Calculated properties

Q: What does PBEsol ΔSCF on r²SCAN+rVV10 geometries give for a surface O atom (bonded to 2 Zr, and to Al of the adsorbate; 0.1 Å above the adsorbate-free surface's top heavy atom; one of 2 alike) beside reacted AlCl3 (split into AlCl2 (on O and Zr) and Cl (on Zr)) on clean (-111) face of ZrO2 in the monoclinic phase (coverage 0.75 per nm²) (remark: its lab check passed, but had no case like this; other products may be lower)?
A: The EB(O 1s) (adsorbate-free surface E_vac = 0, calibrated to one experimental line) is 535.54 eV and the ΔBE(O 1s) vs. the substrate peak is 0.20 eV.

Task: estimate the PBEsol result for a boron interstitial in Au (in the lowest form on its migration path) (remark: this method missed its lab check).
Answer: defect relaxation volume 9.6 Å3

Q: What does r²SCAN+rVV10 give for Mo(NMe2)4 adsorbed on TiN(111), with a full layer of NH in the places of the next N (coverage 1.08 per nm², intact) (remark: an idealized termination)?
A: The deformation energy of the substrate is 0.01 eV, the E(adsorbate in adsorbed geometry) − E(relaxed free adsorbate) is 0.01 eV, the interaction energy (E_int) of the distorted fragments, adsorbate and surface is -0.72 eV and the nonlocal correlation contribution to the adsorption energy (dispersion) is -0.60 eV.

Task: estimate the r2SCAN result for an O atom (bonded to 1 In and 2 Ga; to 2 In and 2 Ga without the defect; 2.89 Å from the defect) at an O vacancy (charge +2; the missing O was bonded to 2 In, 1 Ga and 1 Zn; nearest metals In at 2.1 Å, Ga at 2.2 Å, Zn at 2.5 Å, Zn at 3.6 Å and In at 3.6 Å) in amorphous In-Ga-Zn oxide (In:Ga:Zn = 1:3:2) (remark: not checked against measurements; a learned potential made the glass; without the cell's charged background, about 0.2 eV higher per unit of positive charge; with the core hole its sign may differ).
Answer: initial-state ΔBE(O 1s) vs. the O mean in the defect-free film 0.39 eV and O 1s BE shift (initial state only, same atom, defective minus pristine) 0.24 eV

Q: What does HSE06 give for phosphorus on the silicon site paired with phosphorus on the silicon site in low quartz (SiO2) (charge +1, spin 1/2, about C1 symmetry, nucleus: O with 1 P at 1.56 Å and 1 Si at 1.65 Å, 1.56 Å from the atom with the most spin) (remark: this charge is never the stable one)?
A: The integrated p spin density inside the atomic PAW sphere is 0.031 electrons.

Task: estimate the B2GP-PLYP-D3(BJ)//ωB97X-D3(BJ) result for the gas-phase ion-pair formation e⁻ + Rh(iPr-amd) → Rh⁻ + iPr-amd⁺ (rearranged) + e⁻ (iPr-amd: N,N'-diisopropylacetamidinato) (remark: not checked against measurements; a ground state's spin is unsure; an atom's spin-orbit lowering may be too small).
Answer: thermodynamic threshold energy at 0 K 7.56 eV

Task: estimate the HSE06 result for a vacancy of Al next to a vacancy of N in wurtzite AlN (P63mc) (charge +1, spin 1/2, about C1 symmetry, nucleus: Al with 4 N at 1.88 to 1.90 Å, 4.62 Å from the atom with the most spin) (remark: the isotropic part lacks core polarization).
Answer: aluminum-27 A-tensor principal value closest to zero 4.23 MHz, ²⁷Al principal hyperfine constant Aii (middle in magnitude) 4.25 MHz and largest-magnitude principal value of the ²⁷Al hyperfine tensor 7.30 MHz

Task: estimate the transition-state theory on PBE0-D3(BJ) result for the gas-phase reaction Te(tBu)2 + H2O → Te(tBu)(OH) + isobutane (remark: not checked against measurements; the barrier from the reactants' complex may be much higher).
Answer: log10 k_eff (s⁻¹) per molecule at 100 Pa co-reactant pressure and 200 °C -21.7, log10 k_eff (s⁻¹) per molecule at 100 Pa co-reactant pressure and 300 °C -17.4 and log10 k_eff (s⁻¹) per molecule at 100 Pa co-reactant pressure and 400 °C -14.4